Calculated properties

* H_i defect in amorphous In-Ga-Zn oxide, cation ratio In:Ga:Zn = 1:3:6, 154-atom sample no. 7: HSE06 + transition-state theory with r²SCAN prefactors (remark: a learned potential made the glass; the activation energy is too high, to judge by measurements) log10 of the defect's diffusivity in cm²/s (at 100 °C, Fermi level at the conduction band minimum, with trapping at charge -1) -16.7, log10 of the defect's diffusivity in cm²/s (at 200 °C, Fermi level at the conduction band minimum, with trapping at charge -1) -13.4, log10 of the defect's diffusivity in cm²/s (at 300 °C, Fermi level at the conduction band minimum, with trapping at charge -1) -11.3, log10 of the defect's diffusivity in cm²/s (at 400 °C, Fermi level at the conduction band minimum, with trapping at charge -1) -9.8